DFT results

Na4Ni3Pd3 (Cm) by PBEsol+SOC => density of states within about 0.4 eV of the Fermi energy 1.106 states/eV per atom, maximum atom-resolved spin moment 0.525 μ_B, max. abs. orbital moment on a single atom 0.064 μ_B
LuScB2O6 (R-3) by r2SCAN meta-GGA => computed band-gap energy 5.03 eV
Pt2SeS (Fmmm), -0.75% uniaxial strain along [100] by HSE06 hybrid DFT => distance from S to its farthest first-shell neighbor 2.358 Å, average lateral strain 0.156 %
Ta2Ru2RhCo3 (C2/m) by r2SCAN meta-GGA => ΔHf -0.16 eV atom⁻¹
AlB2N3 (P-4m2, no. 115), at 3 gigapascals by HSE06 hybrid DFT => V/N 7.1 Å3/atom
BaAuIn5 (P4/mmm, no. 123) by SG4 => density of states within about 0.2 eV of the Fermi energy 0.438 states/eV per atom
CsKTe (R-3m, no. 166) by DFT-LDA => computed Eg^dir 2.050 eV
RbLiMgS2 (I-4m2, no. 119) by PET-OMAD-S (machine-learned potential) (remark: without LO-TO splitting) => highest optical phonon frequency at Γ 413 cm⁻¹